Relaxed structures from a DFT study of Mg on Al's site next to a vacancy of Al in AlN (P63mc)

They can include metastable forms and reference structures, such as a clean host or a free molecule. Learned potentials proposed many of the starting structures, and made any amorphous part.

A periodic cell (Al78MgN80, charge +2, net moment 2 μB), relaxed in HSE06:
159
Lattice="-12.4285 0 0 6.2142 -5.3817 9.9579 -1.5536 13.4542 0" pbc="T T T"
Al -12.508 1.849 0.042
Al -9.234 1.844 0.027
Al -3.129 1.808 0.006
Al -10.875 4.491 0
Al -7.746 4.495 0.006
Al -4.663 4.481 0.002
Al -1.572 4.498 0.003
Al -12.424 7.162 0.004
Al -9.314 7.162 0.004
Al -6.212 7.172 0.006
Al -3.118 7.153 0.008
Al -10.853 9.842 0.013
Al -1.569 9.781 0.022
Al -4.669 9.859 0.018
Al -9.277 12.55 0.005
Al -6.224 12.56 0.007
Al -3.201 12.585 0.025
N -7.756 -0.894 1.902
N -4.661 -0.892 1.902
N -1.572 -0.888 1.916
N -9.312 1.796 1.9
N -6.213 1.789 1.895
N -3.107 1.795 1.9
N -0.01 1.801 1.909
N -10.878 4.476 1.892
N -7.763 4.483 1.906
N -4.658 4.48 1.898
N -1.555 4.483 1.897
N -9.317 7.164 1.908
N -6.212 7.173 1.911
N -3.108 7.166 1.902
N 0 7.171 1.898
N -1.556 9.846 1.915
N -10.872 9.856 1.904
N -7.765 9.869 1.9
N -4.66 9.866 1.912
N -10.877 -0.893 2.085
Al -7.754 0.896 2.501
Al -4.66 0.9 2.494
Al -1.567 0.905 2.512
Al -10.876 0.977 2.517
Al -9.321 3.6 2.488
Al -6.205 3.58 2.482
Al -3.107 3.588 2.493
Al -0.007 3.606 2.502
Al -10.879 6.271 2.479
Al -7.762 6.277 2.486
Al -4.658 6.269 2.487
Al -1.553 6.276 2.491
Al -9.313 8.961 2.476
Al -6.216 8.97 2.486
Al -3.118 8.951 2.496
Al 0.007 8.956 2.499
Al -10.809 11.623 2.502
Al -1.618 11.622 2.505
Al -7.757 11.661 2.49
Al -4.679 11.658 2.5
N -9.322 -1.791 4.39
N -6.216 -1.785 4.388
N -3.107 -1.788 4.391
N -0.003 -1.797 4.392
N -7.767 0.903 4.393
N -4.659 0.899 4.391
N -1.554 0.899 4.398
N 1.552 0.896 4.394
N -9.329 3.585 4.377
N -6.208 3.585 4.377
N -3.103 3.585 4.39
N 0 3.586 4.394
N -7.762 6.279 4.415
N -4.657 6.272 4.388
N -1.55 6.273 4.386
N 1.55 6.268 4.373
N -9.323 8.974 4.37
N -6.216 8.976 4.393
N -3.104 8.965 4.389
N 0.003 8.965 4.393
Al -7.766 4.477 4.927
Al -9.328 7.175 4.919
Al -6.205 7.176 4.937
Al -7.779 9.876 4.949
Al -7.764 -0.886 4.979
Al -4.661 -0.891 4.976
Al -1.558 -0.891 4.983
Al 1.55 -0.901 4.982
Al -9.314 1.799 4.984
Al -6.209 1.796 4.978
Al -3.109 1.795 4.983
Al -0.011 1.799 4.99
Al -4.656 4.476 4.969
Al -1.555 4.483 4.981
Al 1.551 4.483 4.977
Al -3.1 7.17 4.967
Al 0.002 7.168 4.971
Al -4.65 9.873 4.954
Al -1.55 9.855 4.981
Al 1.552 9.859 4.975
N -7.771 4.238 6.811
N 2.898 7.297 6.803
N -6.233 -3.563 6.856
N -3.081 -3.563 6.858
N 0.004 -3.588 6.878
N 3.101 -3.573 6.874
N -7.775 -0.888 6.876
N -4.658 -0.898 6.878
N -1.544 -0.894 6.878
N 1.549 -0.899 6.875
N -6.208 1.784 6.88
N -3.102 1.786 6.881
N 0.001 1.791 6.883
N 3.096 1.782 6.878
N -4.648 4.467 6.874
N -1.552 4.481 6.883
N 1.545 4.477 6.881
N -3.086 7.18 6.865
N -0.002 7.176 6.871
N -5.995 7.3 6.856
Al -6.216 9.084 7.392
Al -6.221 -1.766 7.452
Al -3.095 -1.772 7.455
Al 0.002 -1.798 7.469
Al 3.1 -1.78 7.467
Al -7.77 0.903 7.468
Al -4.651 0.892 7.469
Al -1.549 0.895 7.471
Al 1.543 0.886 7.474
Al -6.157 3.558 7.499
Al -3.09 3.57 7.473
Al -0.01 3.578 7.476
Al 3.046 3.554 7.501
Al -4.568 6.224 7.491
Al 1.502 6.24 7.496
Al -1.543 6.272 7.469
Al -3.096 8.969 7.458
Al 0.002 8.969 7.464
Al 3.102 9.035 7.487
N -4.662 -4.231 9.302
N -1.545 -4.491 9.363
N 1.557 -4.487 9.364
N 4.651 -4.475 9.373
N -6.219 -1.778 9.355
N -3.101 -1.777 9.36
N 0.001 -1.8 9.369
N 3.105 -1.791 9.365
N -4.657 0.894 9.369
N -1.548 0.892 9.371
N 1.547 0.887 9.371
N 4.66 0.9 9.367
N -6.206 3.583 9.379
N -3.094 3.566 9.373
N 0.002 3.58 9.374
N 3.086 3.562 9.379
N -4.534 6.217 9.355
N -1.531 6.273 9.365
N 1.525 6.269 9.374
N 4.548 6.228 9.63
Mg -6.175 7.19 9.806
Al 0.013 -3.59 9.955
Al -1.548 4.48 9.957

A periodic cell (Al78MgN80, net moment 2 μB), relaxed in HSE06:
159
Lattice="-12.4285 0 0 6.2142 -5.3817 9.9579 -1.5536 13.4542 0" pbc="T T T"
Al -12.421 1.821 0.014
Al -9.323 1.815 -0.001
Al -3.115 1.807 0.006
Al -7.757 4.49 0.001
Al -1.561 4.494 0.001
Al -12.425 7.166 0.005
Al -9.313 7.164 0.004
Al -3.117 7.156 0.003
Al -1.569 9.799 0.018
Al -10.853 9.861 0.011
Al -4.664 9.868 0.015
Al -9.311 12.545 0.002
Al -6.227 12.565 0.012
Al -3.171 12.583 0.024
N -7.766 -0.898 1.906
N -4.662 -0.895 1.908
N -1.567 -0.89 1.919
N -9.32 1.795 1.903
N -6.214 1.789 1.896
N -3.109 1.797 1.904
N -0.004 1.802 1.914
N -10.878 4.483 1.895
N -7.763 4.486 1.908
N -4.658 4.481 1.892
N -1.556 4.488 1.901
N -9.316 7.17 1.91
N -6.211 7.177 1.903
N -3.107 7.172 1.899
N 0.001 7.174 1.901
N -10.873 9.861 1.909
N -7.767 9.87 1.895
N -4.658 9.869 1.906
N -1.555 9.851 1.914
N -10.88 -0.899 2.024
Al -10.877 0.89 2.499
Al -7.772 0.895 2.486
Al -4.661 0.898 2.492
Al -1.552 0.904 2.498
Al -9.327 3.583 2.476
Al -6.207 3.579 2.474
Al -3.105 3.588 2.489
Al -0.002 3.59 2.492
Al -10.878 6.273 2.479
Al -7.762 6.278 2.482
Al -4.656 6.272 2.478
Al -1.553 6.278 2.489
Al -9.32 8.975 2.48
Al -6.215 8.977 2.48
Al -3.11 8.965 2.496
Al 0.006 8.969 2.496
Al -10.883 11.664 2.5
Al -7.772 11.664 2.492
Al -4.666 11.663 2.501
Al -1.551 11.663 2.499
N -9.308 -1.801 4.408
N -6.212 -1.789 4.391
N -3.111 -1.789 4.394
N -0.016 -1.805 4.407
N -7.767 0.902 4.392
N -4.659 0.899 4.392
N -1.554 0.899 4.397
N 1.551 0.912 4.408
N -9.328 3.59 4.374
N -6.205 3.583 4.369
N -3.103 3.587 4.388
N -0.002 3.593 4.395
N -7.759 6.279 4.409
N -4.654 6.271 4.372
N -1.55 6.277 4.386
N 1.553 6.273 4.377
N -9.316 8.972 4.376
N -6.215 8.979 4.374
N -3.109 8.965 4.389
N 0.004 8.967 4.397
Al 1.551 -0.899 4.95
Al -7.765 4.475 4.916
Al -9.32 7.177 4.924
Al -6.2 7.184 4.933
Al -7.767 -0.894 4.98
Al -4.66 -0.895 4.981
Al -1.555 -0.897 4.983
Al -9.323 1.796 4.974
Al -6.213 1.793 4.974
Al -3.105 1.793 4.98
Al -0.001 1.797 4.982
Al -4.657 4.48 4.966
Al -1.554 4.487 4.979
Al 1.552 4.484 4.972
Al -3.103 7.174 4.969
Al 0.002 7.174 4.973
Al -7.768 9.873 4.969
Al -4.657 9.871 4.973
Al -1.556 9.862 4.984
Al 1.559 9.866 4.98
N -7.769 4.228 6.797
N -5.979 7.315 6.813
N 2.906 7.294 6.811
N -6.221 -3.569 6.865
N -3.087 -3.566 6.864
N 0.004 -3.593 6.884
N 3.107 -3.582 6.882
N -7.768 -0.889 6.881
N -4.657 -0.897 6.883
N -1.549 -0.891 6.882
N 1.549 -0.9 6.867
N -6.206 1.784 6.878
N -3.103 1.789 6.881
N -0.003 1.796 6.884
N 3.101 1.783 6.877
N -4.651 4.469 6.863
N -1.554 4.485 6.882
N 1.547 4.481 6.88
N -3.085 7.18 6.86
N -0.002 7.175 6.874
Al -6.217 -1.776 7.474
Al -3.096 -1.781 7.476
Al 0.001 -1.797 7.461
Al 3.102 -1.782 7.46
Al -7.768 0.9 7.47
Al -4.651 0.89 7.472
Al -1.551 0.896 7.472
Al 1.543 0.884 7.46
Al -6.155 3.561 7.5
Al -3.097 3.577 7.475
Al -0.011 3.581 7.474
Al 3.049 3.553 7.499
Al -4.585 6.236 7.503
Al 1.504 6.245 7.504
Al -1.551 6.278 7.475
Al -3.107 8.969 7.47
Al 0.002 8.97 7.471
Al 3.118 9.034 7.505
Al -6.21 9.064 7.503
N -4.665 -4.333 9.337
N -4.538 6.202 9.336
N -1.556 -4.487 9.368
N 1.556 -4.482 9.371
N 4.657 -4.468 9.383
N -6.23 -1.766 9.37
N -3.09 -1.766 9.373
N 0.001 -1.797 9.367
N 3.104 -1.788 9.363
N -4.657 0.897 9.372
N -1.545 0.897 9.373
N 1.547 0.889 9.364
N 4.657 0.904 9.369
N -6.206 3.578 9.378
N -3.093 3.561 9.373
N 0.003 3.588 9.372
N 3.083 3.56 9.375
N -1.533 6.279 9.368
N 1.523 6.277 9.378
N 4.535 6.21 9.555
Mg -6.179 7.2 9.922
Al -0.005 -3.592 9.953
Al -4.661 -0.899 9.953
Al 1.55 -0.902 9.951
Al 0.002 1.795 9.956
Al -1.554 4.487 9.954

A periodic cell (Al78MgN80, charge -2, net moment 2 μB), relaxed in HSE06:
159
Lattice="-12.4285 0 0 6.2142 -5.3817 9.9579 -1.5536 13.4542 0" pbc="T T T"
Al -12.426 7.158 0.001
Al -9.315 7.163 0.002
Al -10.888 9.816 0.032
Al -9.301 12.598 0.03
Al -6.217 12.565 0.003
Al -3.138 12.599 0.047
Al -1.55 9.806 0.053
N -7.766 -0.896 1.912
N -4.667 -0.896 1.902
N -1.577 -0.883 1.937
N -9.313 1.797 1.902
N -6.216 1.791 1.895
N -3.113 1.799 1.902
N -0.009 1.8 1.907
N -10.875 4.481 1.895
N -7.761 4.49 1.9
N -4.662 4.482 1.889
N -1.559 4.486 1.9
N -9.316 7.17 1.899
N -6.213 7.177 1.893
N -3.111 7.167 1.893
N 0.003 7.168 1.901
N -10.874 9.848 1.911
N -1.554 9.826 1.939
N -7.77 9.869 1.891
N -4.657 9.87 1.895
N -10.879 -0.927 2.12
Al -10.877 0.858 2.446
Al -7.779 0.899 2.494
Al -4.663 0.898 2.489
Al -1.549 0.906 2.499
Al -9.321 3.58 2.48
Al -6.215 3.584 2.482
Al -3.108 3.589 2.486
Al 0.001 3.581 2.483
Al -10.872 6.269 2.487
Al -7.763 6.278 2.504
Al -4.662 6.274 2.48
Al -1.554 6.276 2.487
Al -9.318 8.966 2.492
Al -6.213 8.976 2.478
Al -3.114 8.96 2.497
Al 0.004 8.961 2.515
Al -10.898 11.663 2.496
Al -7.773 11.661 2.495
Al -4.666 11.663 2.499
Al -1.545 11.659 2.476
N -9.288 -1.815 4.416
N -6.209 -1.792 4.389
N -3.118 -1.792 4.392
N -0.038 -1.818 4.411
N -7.765 0.897 4.396
N -4.66 0.895 4.391
N -1.557 0.903 4.401
N 1.551 0.926 4.394
N -9.324 3.59 4.375
N -6.206 3.578 4.37
N -3.105 3.587 4.386
N -0.003 3.597 4.39
N -7.761 6.28 4.4
N -4.651 6.269 4.368
N -1.55 6.277 4.384
N 1.55 6.274 4.377
N -9.316 8.971 4.374
N -6.213 8.984 4.361
N -3.115 8.959 4.388
N 0.005 8.963 4.409
Al 1.549 -0.9 4.888
Al -7.763 -0.902 4.988
Al -4.662 -0.902 4.988
Al -1.56 -0.9 4.981
Al -9.328 1.797 4.976
Al -6.214 1.792 4.984
Al -3.108 1.794 4.981
Al 0.006 1.799 4.973
Al -7.765 4.471 4.988
Al -4.665 4.481 4.967
Al -1.553 4.487 4.979
Al 1.56 4.486 4.978
Al -9.329 7.183 4.993
Al -6.196 7.195 4.981
Al -3.105 7.172 4.972
Al 0.005 7.169 4.989
Al -7.766 9.863 4.981
Al -4.664 9.867 4.985
Al -1.561 9.86 4.984
Al 1.566 9.862 4.996
N 1.546 -0.895 6.842
N -7.76 4.36 6.837
N 3.003 7.243 6.839
N -6.086 7.26 6.82
N -6.223 -3.585 6.861
N -3.078 -3.561 6.861
N 0.002 -3.593 6.884
N 3.095 -3.571 6.891
N -7.761 -0.895 6.886
N -4.657 -0.904 6.887
N -1.556 -0.885 6.882
N -6.197 1.77 6.882
N -3.109 1.794 6.881
N -0.005 1.803 6.879
N 3.099 1.776 6.879
N -4.66 4.477 6.861
N -1.556 4.484 6.883
N 1.557 4.486 6.882
N -3.075 7.178 6.86
N -0.016 7.171 6.884
Al 0.003 -1.791 7.443
Al 3.097 -1.781 7.447
Al 1.548 0.887 7.443
Mg -7.728 6.308 7.447
Al -4.654 6.301 7.407
Al -6.213 -1.811 7.483
Al -3.1 -1.798 7.484
Al -7.767 0.897 7.464
Al -4.655 0.883 7.473
Al -1.551 0.902 7.464
Al -6.221 3.575 7.46
Al -3.115 3.59 7.467
Al 0.006 3.594 7.467
Al 3.123 3.579 7.461
Al -1.554 6.281 7.472
Al 1.56 6.297 7.466
Al -6.193 8.981 7.513
Al -3.112 8.971 7.463
Al 0.002 8.968 7.467
Al 3.101 8.972 7.468
N -4.657 -4.313 9.316
N -4.442 6.145 9.281
N -1.548 -4.475 9.365
N 1.552 -4.479 9.372
N 4.65 -4.467 9.377
N -6.237 -1.768 9.377
N -3.08 -1.764 9.378
N 0.004 -1.788 9.356
N 3.098 -1.782 9.36
N -4.655 0.891 9.373
N -1.545 0.907 9.365
N 1.545 0.894 9.356
N 4.655 0.901 9.369
N -6.212 3.565 9.374
N -3.104 3.574 9.369
N 0.001 3.597 9.369
N 3.098 3.568 9.371
N 4.449 6.147 9.44
N -1.551 6.285 9.374
N 1.538 6.289 9.375
Al -6.182 -3.604 9.948
Al -3.139 -3.598 9.948
Al -0.004 -3.579 9.949
Al 1.55 -0.896 9.946
Al 3.097 1.784 9.949
Al 3.108 -3.575 9.953
Al -4.66 -0.917 9.951
Al -1.544 -0.888 9.956
Al 4.654 -0.894 9.954
Al 0.003 1.802 9.95
Al -1.558 4.49 9.954
Al 1.564 4.497 9.953

A periodic cell (Al78MgN80, charge -1, net moment 3 μB), relaxed in HSE06:
159
Lattice="-12.4285 0 0 6.2142 -5.3817 9.9579 -1.5536 13.4542 0" pbc="T T T"
Al -12.421 1.818 0.01
Al -9.323 1.815 0
Al -3.11 1.804 0.002
Al -7.757 4.489 -0.001
Al -1.559 4.495 0.001
Al -12.422 7.17 0.002
Al -9.313 7.164 0.003
Al -3.117 7.16 -0.001
Al -10.855 9.859 0.007
Al -4.659 9.867 0.007
Al -9.311 12.544 0.002
Al -6.222 12.562 0.009
Al -3.157 12.572 -0.001
N -7.763 -0.895 1.909
N -4.662 -0.893 1.908
N -1.566 -0.89 1.911
N -9.316 1.801 1.906
N -6.214 1.794 1.899
N -3.109 1.798 1.903
N -0.002 1.803 1.913
N -10.874 4.483 1.898
N -7.762 4.487 1.899
N -4.66 4.481 1.895
N -1.555 4.487 1.902
N -9.316 7.17 1.903
N -6.21 7.176 1.898
N -3.108 7.169 1.9
N 0.003 7.171 1.902
N -1.553 9.849 1.908
N -10.869 9.86 1.91
N -7.766 9.869 1.898
N -4.659 9.868 1.905
N -10.873 -0.896 2.026
Al -10.873 0.891 2.499
Al -7.771 0.898 2.491
Al -4.662 0.9 2.493
Al -1.55 0.901 2.492
Al -9.318 3.589 2.49
Al -6.214 3.586 2.489
Al -3.106 3.589 2.49
Al 0.001 3.591 2.493
Al -10.872 6.274 2.486
Al -7.762 6.277 2.487
Al -4.658 6.273 2.484
Al -1.551 6.279 2.49
Al -9.318 8.969 2.486
Al -6.214 8.973 2.483
Al -3.107 8.966 2.489
Al 0.006 8.969 2.492
Al -10.881 11.663 2.5
Al -7.77 11.663 2.493
Al -4.662 11.663 2.494
Al -1.547 11.661 2.484
N -9.304 -1.802 4.41
N -6.211 -1.788 4.392
N -3.11 -1.79 4.391
N -0.014 -1.805 4.401
N -7.766 0.904 4.396
N -4.661 0.902 4.393
N -1.553 0.899 4.394
N 1.556 0.916 4.409
N -9.321 3.598 4.385
N -6.211 3.592 4.381
N -3.103 3.588 4.388
N -0.001 3.594 4.394
N -7.758 6.283 4.386
N -4.656 6.272 4.376
N -1.549 6.278 4.388
N 1.557 6.274 4.38
N -9.313 8.968 4.38
N -6.214 8.976 4.377
N -3.108 8.965 4.387
N 0.006 8.967 4.396
Al 1.554 -0.898 4.947
Al -7.765 -0.892 4.984
Al -4.66 -0.894 4.982
Al -1.553 -0.899 4.979
Al -9.319 1.807 4.987
Al -6.215 1.804 4.987
Al -3.105 1.794 4.98
Al 0.002 1.798 4.982
Al -7.765 4.5 4.993
Al -4.661 4.482 4.975
Al -1.553 4.487 4.982
Al 1.557 4.486 4.981
Al -9.308 7.169 4.964
Al -6.212 7.176 4.958
Al -3.106 7.173 4.974
Al 0.008 7.173 4.98
Al -7.767 9.869 4.974
Al -4.659 9.867 4.974
Al -1.554 9.861 4.981
Al 1.564 9.861 4.985
N -7.769 4.332 6.845
N -6.006 7.296 6.826
N 2.945 7.269 6.826
N -6.22 -3.566 6.867
N -3.089 -3.568 6.866
N 0.004 -3.595 6.882
N 3.11 -3.581 6.887
N -7.766 -0.885 6.884
N -4.656 -0.895 6.883
N -1.548 -0.893 6.879
N 1.551 -0.899 6.866
N -6.202 1.79 6.886
N -3.101 1.788 6.879
N -0.003 1.794 6.883
N 3.099 1.789 6.886
N -4.647 4.466 6.867
N -1.554 4.482 6.884
N 1.543 4.477 6.883
N -3.086 7.176 6.864
N -0.003 7.171 6.879
Al -6.216 -1.779 7.474
Al -3.098 -1.785 7.473
Al 0.004 -1.798 7.458
Al 3.105 -1.784 7.46
Al -7.767 0.911 7.47
Al -4.655 0.896 7.472
Al -1.55 0.895 7.47
Al 1.55 0.89 7.46
Al -6.2 3.598 7.487
Al -3.102 3.578 7.476
Al -0.004 3.583 7.474
Al 3.095 3.592 7.486
Al -4.607 6.237 7.5
Al -1.549 6.277 7.476
Al 1.538 6.253 7.492
Al -6.217 9.04 7.5
Al -3.109 8.965 7.469
Al 0.007 8.965 7.469
Al 3.125 8.999 7.494
N -4.661 -4.333 9.339
N -4.534 6.201 9.338
N -1.554 -4.486 9.37
N 1.555 -4.482 9.372
N 4.658 -4.466 9.383
N -6.228 -1.765 9.372
N -3.089 -1.767 9.37
N 0.002 -1.798 9.363
N 3.105 -1.787 9.365
N -4.655 0.894 9.372
N -1.544 0.896 9.369
N 1.547 0.886 9.365
N 4.659 0.903 9.372
N -6.201 3.574 9.38
N -3.09 3.559 9.373
N 0.002 3.586 9.373
N 3.082 3.555 9.378
N -1.533 6.278 9.372
N 1.521 6.276 9.378
N 4.543 6.209 9.538
Al 4.647 4.43 9.95
Mg -6.188 7.191 9.912
Al -0.004 -3.591 9.955
Al -4.658 -0.899 9.956
Al 1.55 -0.902 9.953
Al 0.003 1.794 9.955
Al -1.553 4.485 9.955

A periodic cell (Al78MgN80, charge -3, net moment 1 μB), relaxed in HSE06:
159
Lattice="-12.4285 0 0 6.2142 -5.3817 9.9579 -1.5536 13.4542 0" pbc="T T T"
Al -7.754 4.496 0.005
Al -9.308 7.163 0.008
Al -6.214 7.178 0.003
Al -7.767 9.864 0
Al -6.221 12.559 0
N -7.76 -0.893 1.906
N -4.665 -0.891 1.905
N -1.572 -0.886 1.903
N -9.312 1.806 1.9
N -6.214 1.797 1.894
N -3.113 1.803 1.898
N -0.002 1.807 1.904
N -10.871 4.485 1.896
N -7.76 4.493 1.898
N -4.663 4.484 1.894
N -1.555 4.488 1.9
N -9.311 7.167 1.901
N -6.214 7.175 1.896
N -3.112 7.164 1.899
N 0.006 7.166 1.901
N -1.553 9.838 1.906
N -10.866 9.855 1.905
N -7.765 9.866 1.898
N -4.662 9.864 1.901
N -10.871 -0.895 1.999
Al -10.871 0.889 2.48
Al -7.771 0.9 2.49
Al -4.664 0.902 2.49
Al -1.551 0.903 2.479
Al -9.314 3.594 2.498
Al -6.217 3.591 2.499
Al -3.109 3.594 2.491
Al 0.004 3.593 2.491
Al -10.864 6.277 2.502
Al -7.76 6.28 2.532
Al -4.668 6.277 2.504
Al -1.552 6.282 2.494
Al -9.317 8.963 2.5
Al -6.215 8.965 2.501
Al -3.11 8.962 2.489
Al 0.009 8.966 2.491
Al -10.884 11.662 2.484
Al -7.771 11.66 2.491
Al -4.663 11.66 2.486
Al -1.547 11.661 2.456
N -9.306 -1.8 4.399
N -6.211 -1.785 4.389
N -3.11 -1.791 4.384
N -0.014 -1.806 4.386
N -7.766 0.906 4.394
N -4.66 0.901 4.389
N -1.552 0.901 4.385
N 1.555 0.915 4.395
N -9.325 3.596 4.38
N -6.205 3.588 4.377
N -3.101 3.588 4.386
N -0.001 3.595 4.39
N -7.758 6.281 4.408
N -4.658 6.27 4.382
N -1.549 6.279 4.386
N 1.557 6.273 4.382
N -9.311 8.972 4.38
N -6.217 8.977 4.381
N -3.11 8.963 4.387
N 0.008 8.966 4.396
Al 1.553 -0.898 4.939
Al -7.766 -0.892 4.982
Al -4.659 -0.896 4.981
Al -1.553 -0.9 4.969
Al -9.32 1.813 4.993
Al -6.215 1.811 4.997
Al -3.106 1.797 4.978
Al 0.004 1.801 4.975
Al -4.667 4.487 4.986
Al -1.552 4.491 4.985
Al 1.565 4.492 4.989
Al -3.115 7.168 4.993
Al 0.016 7.169 4.997
Al -7.767 9.862 4.984
Al -4.667 9.86 4.989
Al -1.554 9.859 4.978
Al 1.571 9.858 4.996
Al -7.764 4.5 5.066
Al -9.303 7.171 5.068
Al -6.218 7.174 5.086
N -6.22 -3.559 6.869
N 0.003 -3.593 6.879
N -3.071 -3.535 6.87
N 3.094 -3.546 6.891
N -7.766 -0.881 6.882
N -4.65 -0.897 6.881
N -1.543 -0.882 6.871
N 1.54 -0.896 6.86
N -6.182 1.761 6.889
N -3.097 1.788 6.876
N -0.005 1.798 6.876
N 3.079 1.76 6.886
N -7.766 4.274 6.857
N -4.644 4.463 6.869
N -1.552 4.475 6.884
N 1.544 4.477 6.884
N -3.057 7.169 6.873
N -0.025 7.165 6.886
N -6.019 7.293 6.877
N 2.942 7.279 6.861
Al -6.214 -1.789 7.469
Al -3.092 -1.781 7.471
Al 0.001 -1.801 7.452
Al 3.101 -1.774 7.456
Al -7.766 0.919 7.461
Al -4.648 0.89 7.472
Al -1.547 0.901 7.465
Al 1.542 0.887 7.458
Al -6.228 3.599 7.464
Al -3.11 3.586 7.473
Al 0.007 3.591 7.47
Al 3.127 3.592 7.462
Al -4.655 6.284 7.469
Al -1.549 6.274 7.479
Al 1.578 6.294 7.463
Al -6.201 8.981 7.467
Al -3.117 8.956 7.457
Al 0.014 8.96 7.458
Al 3.113 8.954 7.461
N -4.657 -4.313 9.332
N -4.522 6.194 9.333
N -1.552 -4.485 9.367
N 1.554 -4.479 9.37
N 4.654 -4.452 9.381
N -6.228 -1.755 9.371
N -3.082 -1.756 9.371
N 0.001 -1.796 9.36
N 3.101 -1.775 9.367
N -4.647 0.892 9.373
N -1.541 0.897 9.363
N 1.539 0.884 9.365
N 4.658 0.906 9.371
N 3.075 3.545 9.376
N -6.193 3.565 9.38
N -3.085 3.554 9.372
N 0 3.583 9.371
N -1.532 6.273 9.38
N 1.512 6.274 9.377
N 4.534 6.201 9.611
Mg -6.189 7.193 9.834
Al -6.206 -3.563 9.948
Al -3.109 -3.563 9.947
Al -0.005 -3.591 9.949
Al 3.105 -3.572 9.948
Al 4.647 4.412 9.931
Al 3.046 7.199 9.928
Al -4.655 -0.899 9.956
Al 1.546 -0.899 9.957
Al 4.655 -0.882 9.955
Al -6.203 1.787 9.956
Al 3.092 1.778 9.954
Al -4.639 4.477 9.952
Al 1.556 4.487 9.954
Al -3.099 7.158 9.95
